{"compound": "amorphous SiO2 surface bearing 4.1 OH groups per nm²", "system": "reaction O-[C3H9Si]* + SiH(NMe2)3 → O-SiH(NMe2)2* + [C3H9Si]NMe2 (SiH(NMe2)3 = tris(dimethylamino)silane) at a full inhibitor layer of (dimethylamino)trimethylsilane (bound by SiMe3(NMe2) + H* → SiC3H9* + C2H7N; 2.8 per nm²), 1.45 nm² cell", "method": "rev-vdW-DF2//r²SCAN+rVV10", "remark": "not checked against measurements; one patch of a glass that a learned potential made; the slab has a lower form", "transition-state energy (relative to the separated reactants) [eV]": 2.23, "activation barrier (from the adsorbed state) [eV]": 2.78, "reaction energy (from the separated reactants to the adsorbed products) [eV]": 1.78, "reaction energy (from the separated reactants to the separated products) [eV]": 0.04}